First-principles data

With PBE, we obtain for the neodymium yttrium cobalt boride NdY3Co16B4 in P6/mmm, hexagonal a lattice constant a of 5.032 Å and a lattice constant c of 13.64 Å.